First-principles data

[Boltzmann equation in r2SCAN] MgZn3Te4 (I-42m): coherence fraction κC/(κP + κC) at 300 K from r2SCAN BTE calculations = 0.86 %, r2SCAN Boltzmann-transport lattice thermal conductivity anisotropy (highest/lowest direction) at 300 K = 1.06, minimum over directions of the lattice thermal conductivity κl at 300 K from r2SCAN Boltzmann transport = 11.96 W/m·K, r2SCAN Boltzmann-equation mean phonon linewidth relative to frequency at 300 K = 0.99 %, isotropic average of the lattice thermal conductivity tensor at 300 K (Boltzmann transport, r2SCAN meta-GGA) = 12.45 W/m·K
[Boltzmann equation in r2SCAN+rVV10] GeS2 (P6_3mc): coherence fraction κC/(κP + κC) at 300 K from r2SCAN BTE calculations = 1.43 %, r2SCAN Boltzmann-transport lattice thermal conductivity anisotropy (highest/lowest direction) at 300 K = 7.01, minimum over directions of the lattice thermal conductivity κl at 300 K from r2SCAN Boltzmann transport = 1.86 W/m·K, r2SCAN Boltzmann-equation mean phonon linewidth relative to frequency at 300 K = 2.38 %, directionally averaged κL at 300 K (r2SCAN, with vdW corrections for layers and chains) = 9.34 W/m·K
[Boltzmann equation in r2SCAN] zircon-type TaBO4: coherence fraction κC/(κP + κC) at 300 K from r2SCAN BTE calculations = 1.00 %, r2SCAN Boltzmann-transport lattice thermal conductivity anisotropy (highest/lowest direction) at 300 K = 1.20, minimum over directions of the lattice thermal conductivity κl at 300 K from r2SCAN Boltzmann transport = 43.12 W/m·K, r2SCAN Boltzmann-equation mean phonon linewidth relative to frequency at 300 K = 0.65 %, isotropic average of the lattice thermal conductivity tensor at 300 K (Boltzmann transport, r2SCAN meta-GGA) = 46.04 W/m·K, r²SCAN κl,avg at T = 300 K and grain size d = 20 nm = 9.02 W/m·K
[Boltzmann equation in r2SCAN] SrGeN (P4/nmm): coherence fraction κC/(κP + κC) at 300 K from r2SCAN BTE calculations = 3.00 %, r2SCAN Boltzmann-equation mean phonon linewidth relative to frequency at 300 K = 2.00 %
[Boltzmann equation in r2SCAN] LiNb3O8 (P21/c): coherence fraction κC/(κP + κC) at 300 K from r2SCAN BTE calculations = 25.37 %, ratio of the largest to the smallest principal lattice thermal conductivity at 300 K calculated with r2SCAN = 1.59, smallest principal value of the lattice thermal conductivity tensor at 300 K calculated with the r²SCAN functional = 2.15 W/m·K, mode-averaged phonon linewidth normalized by frequency at 300 K with the r2SCAN meta-GGA = 3.5 %, isotropic average of the lattice thermal conductivity tensor at 300 K (Boltzmann transport, r2SCAN meta-GGA) = 2.70 W/m·K
[Boltzmann equation in r2SCAN+rVV10] KLaTe2 (R-3m): coherence fraction κC/(κP + κC) at 300 K from r2SCAN BTE calculations = 2.18 %, r2SCAN Boltzmann-transport lattice thermal conductivity anisotropy (highest/lowest direction) at 300 K = 2.05, minimum over directions of the lattice thermal conductivity κl at 300 K from r2SCAN Boltzmann transport = 1.75 W/m·K, r2SCAN Boltzmann-equation mean phonon linewidth relative to frequency at 300 K = 1.37 %, isotropic average of the lattice thermal conductivity tensor at 300 K (Boltzmann transport, r2SCAN meta-GGA) = 2.97 W/m·K
[Boltzmann equation in r2SCAN] Mg2SnSiAs4 (I-4): coherence fraction κC/(κP + κC) at 300 K from r2SCAN BTE calculations = 0.00 %, r2SCAN Boltzmann-transport lattice thermal conductivity anisotropy (highest/lowest direction) at 300 K = 1.01, minimum over directions of the lattice thermal conductivity κl at 300 K from r2SCAN Boltzmann transport = 14.23 W/m·K, r2SCAN Boltzmann-equation mean phonon linewidth relative to frequency at 300 K = 0.60 %, isotropic average of the lattice thermal conductivity tensor at 300 K (Boltzmann transport, r2SCAN meta-GGA) = 14.26 W/m·K
[Boltzmann equation in r2SCAN] Zn2VN3 (Cmc2_1): coherence fraction κC/(κP + κC) at 300 K from r2SCAN BTE calculations = 0.66 %, r2SCAN Boltzmann-transport lattice thermal conductivity anisotropy (highest/lowest direction) at 300 K = 1.06, minimum over directions of the lattice thermal conductivity κl at 300 K from r2SCAN Boltzmann transport = 27.05 W/m·K, r2SCAN Boltzmann-equation mean phonon linewidth relative to frequency at 300 K = 1.28 %, isotropic average of the lattice thermal conductivity tensor at 300 K (Boltzmann transport, r2SCAN meta-GGA) = 27.65 W/m·K, r²SCAN κl,avg at T = 300 K and grain size d = 20 nm = 4.3 W/m·K
[Boltzmann equation in r2SCAN] Al2SbP (I-42d): coherence fraction κC/(κP + κC) at 300 K from r2SCAN BTE calculations = 0.49 %, r2SCAN Boltzmann-transport lattice thermal conductivity anisotropy (highest/lowest direction) at 300 K = 1.08, minimum over directions of the lattice thermal conductivity κl at 300 K from r2SCAN Boltzmann transport = 29.73 W/m·K, r2SCAN Boltzmann-equation mean phonon linewidth relative to frequency at 300 K = 0.40 %, r²SCAN-calculated mean κph at 300 K = 31.29 W/m·K
[Boltzmann equation in r2SCAN] BiMnS2Cl (Pnma): coherence fraction κC/(κP + κC) at 300 K from r2SCAN BTE calculations = 15.94 %, mode-averaged phonon linewidth normalized by frequency at 300 K with the r2SCAN meta-GGA = 4.7 %
[Boltzmann equation in r2SCAN+rVV10] CsLaTe2 (R-3m): coherence fraction κC/(κP + κC) at 300 K from r2SCAN BTE calculations = 3.08 %, r2SCAN Boltzmann-transport lattice thermal conductivity anisotropy (highest/lowest direction) at 300 K = 1.24, minimum over directions of the lattice thermal conductivity κl at 300 K from r2SCAN Boltzmann transport = 1.68 W/m·K, r2SCAN Boltzmann-equation mean phonon linewidth relative to frequency at 300 K = 1.78 %, isotropic average of the lattice thermal conductivity tensor at 300 K (Boltzmann transport, r2SCAN meta-GGA) = 1.95 W/m·K
[Boltzmann equation in r2SCAN+rVV10] Cd4TeSe3 (P-43m): coherence fraction κC/(κP + κC) at 300 K from r2SCAN BTE calculations = 3.00 %, r2SCAN Boltzmann-transport lattice thermal conductivity anisotropy (highest/lowest direction) at 300 K = 1.00, minimum over directions of the lattice thermal conductivity κl at 300 K from r2SCAN Boltzmann transport = 3.86 W/m·K, r2SCAN Boltzmann-equation mean phonon linewidth relative to frequency at 300 K = 2.90 %, isotropic average of the lattice thermal conductivity tensor at 300 K (Boltzmann transport, r2SCAN meta-GGA) = 3.86 W/m·K